Simulation summary

According to DFT-r2SCAN, Hf₂NiGa₃ [R3̄m, rhombohedral] has an energy of formation of -0.5 eV/atom.
At the DFT-r2SCAN level, Hf₄Ni₃Rh [Pmm2, orthorhombic] shows a volume of 16 Å³/atom.
According to vdW-DF-cx, Sc4In3Al [P4/mmm] (remark: the magnetic order is undecided) has a largest atomic moment of 0.30 μB, a magnetisation of 0.00 T, a size of the spin polarisation at Fermi level of 0.00 % and a lead of parallel spins over the best other order of -3 meV per magnetic atom.
At the DFT-r2SCAN level, Nb4CN3 [R-3m] shows a volume of 11 Å³/atom.
According to Boltzmann equation in r2SCAN, BiAlTeCl4 [I-4] has a mean width of the phonons, as a share of their frequency, at 300 K by the Boltzmann equation in r2SCAN of 12.11 %.
At the phonons alone in r2SCAN, at 300 K level, Zr₄Cu₃ [I4/mmm, tetragonal] shows a mean free path of electrons at 300 K in r2SCAN, with any correction for spin-orbit coupling of 4.1 nm and a phonon-limited resistivity at 300 K in r2SCAN, with any correction for spin-orbit coupling of 40.18 μΩ cm.
According to r2SCAN+rVV10, averaged at 300 K, In₇Te₁₀ [R32, rhombohedral] has a mean hole mass of 2.74 mₑ.
At the DFT-r2SCAN level, La₂Cu₄Zn₅ [Fmmm, orthorhombic] shows a resistivity at 300 K of a square wire 8 nm wide in r2SCAN, with any correction for spin-orbit coupling of 45.1 μΩ cm, a Drude lifetime of the electrons at 300 K in r2SCAN, with any correction for spin-orbit coupling of 9.3 fs, a phonon-limited resistivity at 77 K by Ziman's formula in r2SCAN, with any correction for spin-orbit coupling of 6.32 μΩ cm, a plasma energy in r2SCAN, with any correction for spin-orbit coupling of 4.04 eV, a rise of the phonon-limited resistivity with temperature at 300 K in r2SCAN, with any correction for spin-orbit coupling of 0.348 % per K and a ratio of the highest to the lowest resistivity by direction of 1.48.